DFT results

ZrSi2-type LuGe2, (111) top surface, current along [10-1], single crystal with fully diffuse surfaces by r2SCAN + a Boltzmann size-effect model (remark: not checked against measurements; its bulk resistivity comes from a calculation that missed its lab check) -> 295 K resistivity of a square nanowire, 5 nm × 5 nm cross-section 33.9 μΩ·cm, 295 K resistivity of a square nanowire, 10 nm × 10 nm cross-section 26.6 μΩ·cm, 295 K resistivity of a square nanowire, 20 nm × 20 nm cross-section 22.9 μΩ·cm
elementary step AlH2F* + * → AlHF* + H* on Ru(0001) by harmonic transition-state theory on r2SCAN+rVV10//rev-vdW-DF2 (remark: the same calculation in rev-vdW-DF2 missed its lab check on barriers) -> log₁₀(k_−1/s⁻¹), reverse step, per site with θ = 1 for each reacting adsorbate, T = 300 °C 12.7, log10 of the reactive sticking probability at 300 °C 0.0
LuHCl (R-3m, rhombohedral), r2SCAN structure by r2SCAN + spin-orbit coupling + Boltzmann transport with a constant mean free path (remark: not checked against measurements; without dispersion, so weakly bound layers or chains may lie too far apart) -> three-axis-averaged transverse orbital Δρ/ρ(0) at Bℓ = 100 T nm (ℓ the mean free path) 0.95 %, three-axis-averaged transverse orbital Δρ/ρ(0) at Bℓ = 1000 T nm (ℓ the mean free path) 63 %, orbital LMR at B × MFP = 100 T nm (mean of three axes) 0.13 %, orbital LMR at B × MFP = 1000 T nm (mean of three axes) 2.0 %
the gas-phase reaction AlMe2(OCH2CF3) → AlMe2 + OCH2CF3 by a collision-limit estimate on ωB97M-V//PBE0-D3(BJ) (remark: not checked against measurements) -> log10(k∞,max/s⁻¹) at 200 °C -37.2, log10(k∞,max/s⁻¹) at 300 °C -27.3, log10(k∞,max/s⁻¹) at 400 °C -20.4
gas-phase dissociation GeCl2(NMe3)⁺ → GeCl(NMe3) + Cl⁺ by ωB97M-V//ωB97X-D3(BJ) (remark: not checked against measurements) -> D(0 K) 8.96 eV
NiSc (Pm-3m, cubic) by GGA-PBEsol (remark: not checked against measurements) -> ρ₀ × λ, isotropic constant electron mean free path 7.12 ×10⁻¹⁶ Ω m²
clean (110) facet of W, reaction Mo(CO)6 → Mo(CO)5* + CO* at a full inhibitor layer of butyl(dimethylamino)dimethylsilane (bound by SiMe2(nBu)(NMe2) → SiC8H20N* + ½ H2; 2.0 per nm²), less one molecule per cell,, 1.48 nm² cell, gas at 10 Pa by transition-state theory on optB88-vdW//r2SCAN+rVV10 (remark: not checked against measurements; from a constrained structure, not a true saddle; with estimated vibrations) -> log10 of the reverse rate constant in s⁻¹ at 250 °C 10.9, log10 of the reactive sticking probability at 250 °C 0.0
isolated Ir adatom on the clean, W-terminated WC(0001) surface by RPBE (remark: the same calculation in r2SCAN+rVV10 missed its lab check on barriers) -> adatom migration barrier for hopping in the most favorable direction 0.779 eV
lithium metaniobate (R3c, rhombohedral), LiNbO3-type structure, in uniaxial strain normal to (0001), lateral lattice held by r²SCAN (remark: past the first instability in r2SCAN) -> strain energy at 12% tensile strain 93.3 meV per atom, strain energy at 15% tensile strain 137.9 meV per atom, strain energy at 16.5% tensile strain 161.7 meV per atom, strain energy at 18% tensile strain 185.9 meV per atom, strain energy at 21% tensile strain 233.9 meV per atom
gas-phase dissociative electron attachment e⁻ + Hf(OMe)4(PH3) → Hf(OMe)3(PH3) + OCH3⁻ by PBE0-D3(BJ)//ωB97X-D3(BJ) (remark: not checked against measurements) -> thermochemical threshold at 0 K 3.36 eV
elemental silicon, vanadium interstitial migration, path: the lowest for long-range travel, charge +2 by r²SCAN (remark: this method missed its lab check) -> pressure derivative of the migration barrier, dE_m/dP 8.0 Å^3, dE_m/dε for in-plane biaxial strain, (001) plane (ε > 0 in tension, min. over orientations) -67 meV/%, dE_m/dε for in-plane biaxial strain, (001) plane (ε > 0 in tension, max. over orientations) -51 meV/%, (∂Em/∂ε)_min over orientations, uniaxial stress along [110], tension positive -45 meV/%, maximum strain derivative of the migration barrier over orientations, uniaxial stress along [110] (tensile strain positive) -3 meV/%
iPrOH adsorbed on amorphous SiO2 with 4.1 Si-CH3 per nm², coverage 0.69 per nm², intact by ωB97M-V//r2SCAN+rVV10 (remark: not checked against measurements; one small patch, and a learned potential made the glass) -> adsorption energy, negative when adsorption is favourable -0.57 eV
bare RuAl(110), surface Ru atom (bonded to 6 Al and 4 Ru, and to 2 C and Co of the adsorbate; 0.3 Å above the adsorbate-free surface's top heavy atom; one of 2 alike) beside intact adsorbed CoCp2, coverage 1.00 per nm² by r2SCAN on r2SCAN+rVV10 geometries (remark: partly dissociated, with a bond stretched by over 18%; at best metastable, as a reacted form is lower) -> Bader charge on Ru in the ground state -1.29 e, Q_Bader of Ru (final state, incl. core-hole charge) -1.21 e
gallium mononitride, Si_{i} defect, charge +4, no free-carrier scattering, averaged over directions by PBEsol (partly with r2SCAN force constants) + T-matrix and Boltzmann transport (remark: the same calculation in r2SCAN missed its lab check on dopants that give free carriers; the defect's scattering is probably a little low) -> phononic thermal conductivity at 300 K with 1 × 10¹⁷ defects per cubic centimeter 223 W m⁻¹ K⁻¹, lattice component of the thermal conductivity at 300 K with 1 × 10¹⁸ defects per cm³ 214 W m⁻¹ K⁻¹, lattice thermal conductivity κl (300 K, 1e19 defects/cm³) 163 W m⁻¹ K⁻¹, lattice heat conductivity for 1 × 10²⁰ defects per cubic centimetre at 300 K 78.5 W m⁻¹ K⁻¹, κL at 300 K with 1 × 10²¹ defects/cm³ 31.7 W m⁻¹ K⁻¹
4H-SiC (P63mc) doped with bismuth to 1.3×10²¹ cm⁻³ (2.78% of the silicon sites), periodic array of neutral dopants, site beside 4 C (quasi-cubic), at the undoped r2SCAN lattice, site symmetry 3m, no spin-orbit coupling by LAK on r2SCAN geometries (remark: not checked against measurements; another form is close in energy, and other methods may prefer it; its carriers are neither clearly free nor bound) -> mean energy of the Bi s level in the conduction band (above the valence band edge) 2.99 eV, bottom of the Bi s level in the conduction band (above the valence band edge) 2.73 eV, top of the Bi s level in the conduction band (above the valence band edge) 3.38 eV, filling of the Bi s level in the conduction band 49 %, share on Bi of the Bi s level in the conduction band 30 %
Zn0.67Mg0.33O:Se (wurtzite, 2.08% of anion sites substituted), stress-free, one quasi-random Zn32Mg16O47Se cell by r2SCAN+rVV10 -> V per cation 23.75 Å^3, lattice parameter ratio c/a 1.591, internal parameter u averaged over the cell 0.3833
gaseous LaOF, name: fluorooxolanthanum by binary-encounter-Bethe (BEB) theory on Hartree-Fock orbitals with an ωB97M-V threshold (remark: not checked against measurements; Hartree-Fock's electronic state may differ from DFT's) -> total electron-impact ionization cross section at 70 eV 8.04 Å², total electron-impact ionization cross section at 100 eV 8.10 Å², total electron-impact ionization cross section at 200 eV 6.80 Å², total electron-impact ionization cross section at 500 eV 4.19 Å², total electron-impact ionization cross section at 1000 eV 2.58 Å²
the reaction Mo((CH3)3CN)* → Mo(CH3C(CH2)(CH3)N)* + H* on Mo(110) by optB88-vdW//rev-vdW-DF2 (remark: this method puts whole depositions too far uphill; a bond is so stretched that an adsorbate may be little more than its pieces; a ligand is bound by another atom than usual) -> energy of reaction with all species adsorbed separately -0.08 eV
clean InAs(110), reaction Be (adatom) + In (top layer) → Be (top layer) + In (adatom) (an adatom's exchange into the top layer), 1.57 nm² cell by ωB97M-V//r2SCAN+rVV10 (remark: not checked against measurements) -> forward reaction barrier, Ea,fwd 0.48 eV, activation energy of the reverse reaction 1.71 eV
CHOH adsorbed on the Al/Ir-terminated IrAl(110) surface by rev-vdW-DF2 (remark: this method missed its lab check) -> ΔE_form with CH4, H2O and H2 gases as the energy reference 1.05 eV
gaseous PtH2(CH3)2(cod), cod: 1,5-cyclooctadiene by ωB97X-D3(BJ) -> dipole moment 3.59 D
amorphous phase of In-Ga-Zn-O with 10:1:1 cation stoichiometry, O atom (neighbours In at 2.06 Å (which has 4 O), In at 2.20 Å (6 O), In at 2.20 Å (6 O), In at 2.42 Å (5 O); 2.83 Å from the defect) at an O vacancy (charge 0; the missing O was bonded to 2 In and 1 Ga; nearest metals Ga at 1.8 Å, In at 2.1 Å, In at 2.6 Å, In at 3.1 Å and In at 3.2 Å) by r2SCAN ΔSCF (remark: not checked against measurements; a learned potential made the glass; it may ionize in a larger cell) -> oxygen 1s core-level binding energy minus its mean value in the film without defects 0.46 eV
free pair of neutral argon and cobalt atoms, lowest electronic state found, head-on collision, by centre-of-mass energy by scalar-relativistic MP2 (remark: not checked against measurements; less sure, as one determinant describes the pair poorly) -> r_min at 3 eV 1.742 Å, r_min at 3000 eV 0.327 Å
Ag (Fm-3m), free-standing 4.03 nm thick (111) film, 17 atomic layers by RPBE on rescaled r2SCAN geometries (remark: not checked against measurements) -> excess energy with respect to bulk at 0 K 0.031 eV atom⁻¹, excess energy normalized by the nominal surface area at 0 K 0.54 J m-2
SiO2 on (001) silicon (model 3), Si atom (bonded to 2 O at 1.64 Å and 2 Si at 2.33 to 2.35 Å; 0.6 Å from the defect's centre; 0.9 Å into the Si from the interface) at a regular Si-Si bond with added F (charge +1; 0.6 Å into the Si from the interface) in a stack by r2SCAN ΔSCF on HSE06 geometries (remark: atoms' shifts narrowly missed their lab check; one small model of the interface; the passivant doesn't stay bonded at the defect; the named bond stays whole, and another breaks; the frozen core made Si's shifts 12% too large in test molecules) -> Si 2p core-level shift relative to the mean binding energy inside defect-free Si 2.12 eV
vanadium aluminium carbide (P63/mmc, hexagonal), V_Al–H complex, H next to 3 V by r²SCAN (remark: rough, from a coarse k-mesh) -> relaxation volume -1.1 Å^3
gaseous Sn(tBu)(NMe2), name: (tert-butyl)(dimethylamido)tin by ωB97M-V//ωB97X-D3(BJ) (remark: not checked against measurements) -> VIE 7.45 eV, adiabatic ionisation energy 7.00 eV, vertical electron affinity 0.36 eV, adiabatic electron affinity (AEA) 0.65 eV, vertical detachment energy of the anion 1.15 eV
perovskite SrTiO3 with 2 Ca for Sr in 8 formula units, one quasi-random cell, stress-free, space group Pmm2, pseudocubic axes a ≤ b ≤ c, single domain at 0 K and fixed strain by LDA (remark: the same calculation in r2SCAN+rVV10 missed its lab check; the perovskite cell's tilts and polarity may come from its cation order; the cell is polar, so this may be a frozen ferroelectric's response; omits the quantum motion that keeps real SrTiO3 non-polar) -> εr along a between E = −1 and +1 MV/cm 188, induced polarization along the a axis at E = 1 MV/cm 16.54 μC cm⁻², a-axis stored energy density U at 1 MV/cm 6.64 J/cm³
substitutional Cr on the N site (Cr_N) in freestanding monolayer h-BN by rev-vdW-DF2 (remark: depends on the cell's size; a lower bound, as the guest's own compounds aren't counted; not checked against measurements) -> defect formation energy in the neutral charge state, B-rich limit, bulk bcc Cr as the Cr reservoir 6.96 eV, defect formation energy in the neutral charge state, N-rich limit, bulk bcc Cr as the Cr reservoir 9.51 eV
GeSi3 (P-4m2), Be on Si's site, an ordered alloy, on the 2g site with 2 Si + 2 Ge neighbours at a mean 2.38 Å by r2SCAN with HSE06 band edges (remark: a further charge may be stable; this method missed its lab check) -> q_max (stable charge states) 0.00 e, minimum stable charge q_min -2 e
gas-phase DI channel e⁻ + MoFCl5 → 2e⁻ + MoCl5⁺ + F by r2SCAN-D4//ωB97X-D3(BJ) (remark: not checked against measurements) -> thermochemical threshold at 0 K 12.14 eV
Ga on W's site in free-standing monolayer 2H-WSe2 by rev-vdW-DF2 (remark: not checked against measurements) -> formation energy when neutral (from solid Ga and bcc W) 3.71 eV